orthorhombic perovskite ZnGeO3, free holes; r2SCAN + SOC; thermoelectric power at 600 K and a carrier density of 1e+18 cm⁻³: 810 uV/K; thermoelectric power at 600 K and a carrier density of 1e+19 cm⁻³: 611 uV/K; thermoelectric power at 600 K and a carrier density of 1e+20 cm⁻³: 414 uV/K; thermoelectric power at 600 K and a carrier density of 1e+21 cm⁻³: 220 uV/K
monoclinic AgHfSi2O7 in C2, at a temperature of 300 K; DFT-r2SCAN; wavenumber below which modes carry 50% of the heat in a polycrystal with 100 nm grains: 85 cm⁻¹; wavenumber below which modes carry 90% of the heat in a polycrystal with 100 nm grains: 306 cm⁻¹
AgCd2InSe4 in I-42m; r2SCAN+rVV10 (remark: without LO-TO splitting); highest Γ-point phonon frequency: 209 cm⁻¹
orthorhombic KCu2NbS4 in Ama2; DFT-r2SCAN; highest linear electro-optical (Pockels) coefficient: 2.35 pm/V; maximum n³r: 28.4 pm/V; max. EO figure of merit n³r/εr (εr parallel to the field): 2.22 pm/V
Sr2YCu2GaO7 in Ima2; r2SCAN and HSE06; largest thickness-shear coupling k²: 1.2 %; maximum e31,f of a clamped film: 0.40 C m⁻²; maximum piezoelectric energy-harvesting figure of merit (FOM): 1.4 GPa
orthorhombic Tl2P2S6 in Immm; DFT-r2SCAN (remark: without LO-TO splitting); highest Γ-point phonon frequency: 648 cm⁻¹
YAlTiO5 in Pbam; DFT-r2SCAN; ω_max: 909 cm⁻¹; average phonon frequency: 413 cm⁻¹; Debye temperature θD from the average phonon frequency: 793 K; width of the largest phonon bandgap: 0 cm⁻¹; vibrational energy at 0 K: 76.8 meV atom⁻¹; specific heat at constant volume at 298 K: 0.585 J/g·K
orthorhombic LiNdGeO4 in Pbcn, at a temperature of 600 K; DFT-r2SCAN; wavenumber below which vibrational modes carry 50% of the heat current: 64 cm⁻¹; wavenumber below which vibrational modes carry 90% of the heat current: 199 cm⁻¹
orthorhombic Dy2TiO5 in Pnma; DFT-r2SCAN; rms atomic displacement of dysprosium per Cartesian direction at 298 K: 0.063 angstrom; rms atomic displacement of titanium per Cartesian direction at 298 K: 0.059 angstrom; rms atomic displacement of oxygen per Cartesian direction at 298 K: 0.077 angstrom
CePtBi in F-43m, at 600 K; r2SCAN+rVV10; wavenumber below which modes carry 50% of the heat in a polycrystal with 100 nm grains: 47 cm⁻¹; wavenumber below which modes carry 90% of the heat in a polycrystal with 100 nm grains: 92 cm⁻¹
cubic BiNiSe in P213; DFT-r2SCAN; frequency-pressure slope of the highest phonon mode: 4.4 cm-1/GPa; Grüneisen parameter of the highest-frequency mode: 1.97; smallest Gruneisen parameter of phonon modes at 50 cm-1 and above: 0.6; bulk modulus B: 90 GPa
orthorhombic BaYCuTe3 in Cmcm; DFT-r2SCAN; thermal-expansion term (dE_g/dT)_TE at 300 K: 0.14 meV/K; lattice expansion contribution to the zero-point renormalization of the band gap: 11 meV; band gap shift at 300 K due to zero-point and thermal lattice expansion: 47 meV
Ca5Se4S in Immm; r2SCAN+rVV10; ω_max: 302 cm⁻¹; maximum longitudinal phonon frequency at the Gamma point: 302 cm⁻¹; average phonon frequency: 164 cm⁻¹; Debye temperature θD from the average phonon frequency: 315 K; width of the largest phonon bandgap: 0 cm⁻¹; vibrational energy at 0 K: 30.5 meV atom⁻¹
ZnAs2 in I4122; DFT-r2SCAN (remark: signs depend on the cell's orientation); ionic Pockels tensor component r41^ion: -0.21 pm/V
rhombohedral Mg2MnSnO6 in R3; r2SCAN+U and HSE06; static dielectric constant: 13.0
cubic CuCo4AlSe8 in F-43m; DFT-r2SCAN; rms atomic displacement of copper per Cartesian direction at 298 K: 0.097 angstrom; rms atomic displacement of cobalt per Cartesian direction at 298 K: 0.068 angstrom; rms atomic displacement of aluminum per Cartesian direction at 298 K: 0.079 angstrom; rms atomic displacement of selenium per Cartesian direction at 298 K: 0.073 angstrom
cubic PbF2 in Fm-3m, free holes; r2SCAN + SOC; thermoelectric power at 900 K and a carrier density of 1e+18 cm⁻³: 930 uV/K; thermoelectric power at 900 K and a carrier density of 1e+19 cm⁻³: 732 uV/K; thermoelectric power at 900 K and a carrier density of 1e+20 cm⁻³: 533 uV/K; thermoelectric power at 900 K and a carrier density of 1e+21 cm⁻³: 333 uV/K
Sr6CdSn(BO3)6 in R-3, electrons; HSE06 + SOC; thermoelectric power at 900 K and a carrier density of 1e+18 cm⁻³: -564 uV/K; thermoelectric power at 900 K and a carrier density of 1e+19 cm⁻³: -366 uV/K; thermoelectric power at 900 K and a carrier density of 1e+20 cm⁻³: -180 uV/K
rhombohedral ordered Zr0.75Ti0.25N in R-3m; DFT-r2SCAN; maximum phonon energy: 66 meV
orthorhombic CsHoCdTe3 in Cmcm, at a temperature of 300 K; r2SCAN+rVV10; median mean free path of heat carriers: 16 nm; median group velocity vg of the heat carriers: 1.3 km/s; median relaxation time of heat-carrying phonons: 12 ps
simmonsite Na2LiAlF6; DFT-r2SCAN; ω_max: 699 cm⁻¹; maximum longitudinal phonon frequency at the Gamma point: 699 cm⁻¹; average phonon frequency: 305 cm⁻¹; Debye temperature θD from the average phonon frequency: 585 K; width of the largest phonon bandgap: 74 cm⁻¹; vibrational energy at 0 K: 56.8 meV atom⁻¹
orthorhombic YAuSe2 in Pmn21; DFT-r2SCAN; Kurtz–Perry effective second-harmonic generation coefficient dKP: 21.6 pm/V; maximum SHG coefficient d for parallel pump and harmonic polarizations: 32.2 pm/V; Miller δ: 0.051 pm/V
orthorhombic YCuS2 in P212121, at a temperature of 300 K; DFT-r2SCAN; lattice thermal conductivity (κl) along [100]: 1.2 W/mK; lattice contribution to the b-axis thermal conductivity: 0.92 W/mK; c-axis lattice thermal conductivity: 1.1 W/mK
Ba2ZnF6 in I4/mmm, electrons; HSE06 + SOC; max. power factor/τ (T = 300 K): 3.1 ×10¹⁰ W/(m K² s); max. power factor/τ (T = 600 K): 8.4 ×10¹⁰ W/(m K² s); max. power factor/τ (T = 900 K): 15 ×10¹⁰ W/(m K² s)